DFT results

dizirconium carbide (space group P3̄m1), Ti incorporated on the Zr sublattice, Ti doping level: 25% | HSE06 | density of states within about 0.4 eV of the Fermi level: 0.522 states/eV per atom
ScGaAl (space group P-6m2), Cd substituting for Ga, 1 in 12 | r²SCAN (remark: doubtful) | density of states within about 0.4 eV of the Fermi level: 0.351 states/eV per atom
In2AlN2As (space group P3m1), S substituting for As, 1 in 4 | PBEsol | density of states within about 0.4 eV of the Fermi level: 0.075 states/eV per atom
ordered PtSe₁.₅Te₀.₅ (space group C2/m), Sb incorporated on the Pt sublattice (next to 5 Se and 1 Te), 1 out of 12 | r2SCAN+rVV10 | density of states within about 0.4 eV of the Fermi level: 0.269 states/eV per atom
NiAs-type IrSb, Cu incorporated on the Ir sublattice, 1 out of 24 | r2SCAN+SOC | density of states within about 0.4 eV of the Fermi level: 0.469 states/eV per atom
RhGa4Al (space group I4/mcm), Si substituting for Al, 1 in 4 | PBEsol (remark: doubtful) | density of states within about 0.4 eV of the Fermi level: 0.353 states/eV per atom
ScInSe₂ (space group R3m) | PBEsol | density of states within about 0.4 eV of the Fermi level: 0.181 states/eV per atom
NbPd₉Ag₂ (space group P4/mmm) | r2SCAN+D3(BJ)-ATM | density of states within about 0.4 eV of the Fermi level: 0.752 states/eV per atom